| Compound | Space group | Theory | Result |
|---|---|---|---|
| LaYRh4Si4 | P4/mmm | DFT (r2SCAN) | elastic constant C$_{11}$ 255 GPa; elastic constant C$_{12}$ 119 GPa; elastic constant C$_{13}$ 92.0 GPa; elastic constant C$_{33}$ 184 GPa; elastic constant C$_{44}$ 98.4 GPa; elastic constant C$_{66}$ 128 GPa |
| C8H16Cu4I4S4 | P4/n | r2SCAN+rVV10 | elastic constant C$_{16}$ 0.1 GPa |
| MgZn2BeO4 | I-42m | DFT (r2SCAN) | elastic constant C$_{11}$ 211 GPa; elastic constant C$_{12}$ 131 GPa; elastic constant C$_{13}$ 138 GPa; elastic constant C$_{33}$ 191 GPa; elastic constant C$_{44}$ 96.3 GPa; elastic constant C$_{66}$ 83.5 GPa |
| Sr2Fe(CO3)F5 | P21/c | r2SCAN+U | elastic constant C$_{44}$ 14.4 GPa; elastic constant C$_{55}$ 28.6 GPa; elastic constant C$_{66}$ 33.2 GPa; elastic constant C$_{15}$ -2.4 GPa; elastic constant C$_{25}$ 5.0 GPa; elastic constant C$_{35}$ 13.5 GPa |
| tetragonal CaCuGa$_6$ | P4/mmm | DFT (r2SCAN) | elastic constant C$_{11}$ 96.8 GPa; elastic constant C$_{12}$ 57.4 GPa; elastic constant C$_{13}$ 52.2 GPa; elastic constant C$_{33}$ 131 GPa; elastic constant C$_{44}$ 29.5 GPa; elastic constant C$_{66}$ 23.9 GPa |
| orthorhombic CsNdCdTe$_3$ | Cmcm | r2SCAN+rVV10 | elastic constant C$_{11}$ 48.3 GPa; elastic constant C$_{12}$ 13.0 GPa; elastic constant C$_{13}$ 9.6 GPa; elastic constant C$_{22}$ 24.7 GPa; elastic constant C$_{23}$ 9.2 GPa; elastic constant C$_{33}$ 60.4 GPa |
| ScV(PO4)2 | C2/m | r2SCAN+U | elastic constant C$_{44}$ 71.8 GPa; elastic constant C$_{55}$ 91.2 GPa; elastic constant C$_{66}$ 53.8 GPa; elastic constant C$_{15}$ -8.8 GPa; elastic constant C$_{25}$ -1.2 GPa; elastic constant C$_{35}$ 0.5 GPa |
| MnPS4 | C2/m | r2SCAN+rVV10 | elastic constant C$_{11}$ 41.3 GPa; elastic constant C$_{12}$ 12.9 GPa; elastic constant C$_{13}$ 40.8 GPa; elastic constant C$_{22}$ 174 GPa; elastic constant C$_{23}$ 32.5 GPa; elastic constant C$_{33}$ 149 GPa |
| triclinic C$_{28}$H$_{28}$CoN$_2$O$_{12}$ | P$\bar{1}$ | r2SCAN+rVV10 | elastic constant C$_{45}$ 6.6 GPa; elastic constant C$_{46}$ -9.2 GPa; elastic constant C$_{56}$ -3.5 GPa |
| monoclinic Sc$_2$(SeO$_3$)$_2$(SeO$_4$) | P2$_1$/c | DFT (r2SCAN) | elastic constant C$_{11}$ 135 GPa; elastic constant C$_{12}$ 32.5 GPa; elastic constant C$_{13}$ 13.9 GPa; elastic constant C$_{22}$ 126 GPa; elastic constant C$_{23}$ 37.3 GPa; elastic constant C$_{33}$ 68.4 GPa |
| maghrebite (MgAl$_2$(AsO$_4$)$_2$(OH)$_2$·8H$_2$O) | - | DFT (r2SCAN) | elastic constant C$_{45}$ 0.2 GPa; elastic constant C$_{46}$ 1.8 GPa; elastic constant C$_{56}$ -2.6 GPa |
| trigonal YScCu$_2$Si$_2$ | P$\bar{3}$m1 | DFT (r2SCAN) | elastic constant C$_{11}$ 237 GPa; elastic constant C$_{12}$ 65.6 GPa; elastic constant C$_{13}$ 72.2 GPa; elastic constant C$_{33}$ 111 GPa; elastic constant C$_{44}$ 70.5 GPa; elastic constant C$_{14}$ 8.9 GPa |
| monoclinic Ba$_3$Zn$_2$Si$_4$ | C2/m | DFT (r2SCAN) | elastic constant C$_{44}$ 45.8 GPa; elastic constant C$_{55}$ 41.8 GPa; elastic constant C$_{66}$ 43.3 GPa; elastic constant C$_{15}$ -2.5 GPa; elastic constant C$_{25}$ 0.7 GPa; elastic constant C$_{35}$ -8.4 GPa |
| trigonal Sc$_2$Mg$_3$Cu$_4$ | P$\bar{3}$m1 | DFT (r2SCAN) | elastic constant C$_{11}$ 144 GPa; elastic constant C$_{12}$ 56.4 GPa; elastic constant C$_{13}$ 38.5 GPa; elastic constant C$_{33}$ 141 GPa; elastic constant C$_{44}$ 29.5 GPa; elastic constant C$_{14}$ 16.0 GPa |
| BaLaAg2 | Pmn21 | DFT (r2SCAN) | elastic constant C$_{11}$ 54.2 GPa; elastic constant C$_{12}$ 28.9 GPa; elastic constant C$_{13}$ 29.4 GPa; elastic constant C$_{22}$ 47.7 GPa; elastic constant C$_{23}$ 25.9 GPa; elastic constant C$_{33}$ 50.0 GPa |
| monoclinic CaMgTi$_2$O$_6$ | C2/c | DFT (r2SCAN) | elastic constant C$_{46}$ 7.7 GPa |